Computed values

With RS-DDH, we obtain for monoclinic Sr5MgO6 in C2/m ((100) in-plane biaxial strain of +1%) a theoretical Eg (direct) of 5.893 eV.
Calculations on tetragonal LaScS2 in P4/mmm with PBEsol yield a near-Fermi-level density of states (DOS, window half-width ≈ 0.4 eV) of 0.627 states/eV per atom, a highest zone-center phonon frequency of the computed cell of 332.5 cm-1 and a ScS–LaS mixing energy (Fm-3m endmembers as reference) of 176.4 meV atom⁻¹.
Calculations on cubic AgPF6 (silver hexafluorophosphate) in Fm-3m with LDA yield an average volume per atom of 15.5 Å³ per atom.
With vdW-DF, we obtain for orthorhombic KRbZnSnTe4 in I222 an average volume per atom of 38.0 Å³ per atom.